r2SCAN predicts that NbTi₄C₄ [I4/m] has a plasma energy of 3.7 eV, a root mean square Fermi speed of 0.37 ×10⁶ m/s, a states of both spins at Fermi level of 0.43 per eV per atom, an electron phonon coupling lambda of 0.47, a transport electron phonon coupling of 0.52 and a phonon energy below which half of the transport coupling lies of 36 meV.
r2SCAN gives CrB-type CaSi a plasma energy (a) of 2.7 eV, a plasma energy (b) of 1.9 eV and a plasma energy (c) of 3.3 eV.
r2SCAN predicts that ordered Hf₀.₅Ti₀.₅N [R3̄m] has a plasma energy of 7.1 eV, a root mean square Fermi speed of 0.72 ×10⁶ m/s, a coupling weighted logarithmic mean phonon energy of 27 meV, a coupling weighted root mean square phonon energy of 37 meV, a lambda times mean square phonon energy of 1100 meV² and a phonon energy below which half of lambda lies of 25 meV.
r2SCAN gives Sn₃PdBa [I4mm] a plasma energy (a) of 5.0 eV and a plasma energy (c) of 3.8 eV.